Compound & Case & Method & Remark & Result \\
\hline
amorphous SiO$_{2}$ surface with 4.1 OH groups per nm² & band of the O-H stretch of hydrogen-bonded OH bonded to Si (the highest in wavenumber of 3 such; one mode per cell) at the reacting site before the step O-H* + SiMe3Cl → O-SiMe3* + HCl, A$_{cell}$ = 1.5 nm² & r²SCAN+rVV10 & such values missed their lab check in r2SCAN+rVV10; one small patch, and a learned potential made the glass & harmonic vibrational wavenumber ν̃ 3676 cm^-1; harmonic frequency with H replaced by D 2680 cm^-1 \\
H/Si(111) (H-capped everywhere but the reacting site) & band of the Si-H stretch of SiH bonded to three Si (3 modes per cell) at the reacting site after the step SiH2Cl2(g) → SiHCl2* + H* (at two neighbouring top atoms (bare Si and bare Si)), A$_{cell}$ = 1.2 nm² & r²SCAN+rVV10 & the product may have lower forms & intensity-weighted mean harmonic frequency 2174 cm^-1; anharmonic frequency (Morse estimate) 2096 cm^-1; harmonic frequency with H replaced by D 1563 cm^-1 \\